First-principles data

[r2SCAN] hexagonal BeSeTe2Zn2 (#186) (remark: without LO-TO splitting): highest-frequency Γ mode without LO–TO splitting = 515 1/cm
[DD-RSH-CAM] Y6WO12 (R-3), -1.2% uniaxial strain along [0001]: calculated band gap Eg = 5.98 eV
[r2SCAN] Ba2BN2Cl (R-3m): formation enthalpy = -1.71 eV per atom
[r2SCAN+SOC] Ba3Mg3SbAs2H3 (R3): formation enthalpy = -0.97 eV per atom
[HSEsol] hexagonal AsCuSn (#186): cell volume per atom = 21.8 Å³ per atom
[PET-MAD-S 1.6 (machine-learned potential)] tetragonal BCaLiN2 (#119): Hill shear modulus = 11.79 GPa, polycrystalline Young's modulus (Hill) = 33.30 GPa, elastic constant C11 = 75.62 GPa, elastic constant C12 = 61.13 GPa, elastic constant C13 = 48.34 GPa, elastic constant C33 = 105.1 GPa
[PBEsol] monoclinic Ba2Nb2O7 (#12), uniaxial [010] strain of +1.5%: frequency of the lowest Γ-point optical mode (negative values denote imaginary frequencies) = 57.98 1/cm, relative permittivity εr (electronic contribution, averaged over directions) = 3.341, static refractive index n(0) averaged over directions = 1.828
[HSE06] orthorhombic CN2Nb2V (#38), fixed TaNb2CN2 cell: DOS near EF (about ±0.2 eV) = 0.408 states/eV per atom